Task: estimate the r2SCAN result for Sr2MgAg3Sn4 (space group P-4m2).
Answer: wavelength (dip in reflectance) 540 nm and reflectance (dip in reflectance) 42 %